{"formula": "molybdenum iodide MoI3", "sg": "Pmmn, no. 59", "case": "neutral I vacancy (site 3 of 4), 32 atoms/cell", "xc": "rVV10", "remark": "doubtful", "calculated largest eigenvalue gap in the neighborhood of the Fermi level [eV]": 0.507}
{"formula": "zirconium aluminum carbide Zr2AlC", "sg": "R-3m, no. 166", "case": "(11-20) surface, t_film = 9.9 Å", "xc": "r²SCAN", "mean nearest-neighbour (NN) spacing [Å]": 2.393, "film thickness measured between the outermost atomic centers [Å]": 8.216, "shortest interatomic distance [Å]": 2.158}
{"formula": "Ba2ScAsO6", "sg": "Fm-3m, no. 225", "case": "N atom occupying an O lattice site, substituted fraction x = 1/24", "xc": "r2SCAN+rVV10", "total spin magnetic moment of the cell [μB]": 1, "maximum local spin moment [μB]": 0.618}
{"formula": "AlGaSSe2", "sg": "Cc, no. 9", "xc": "r²SCAN", "transverse sound velocity vt of the polycrystalline aggregate [km s⁻¹]": 2.397, "ΘD (elastic) [K]": 272.8}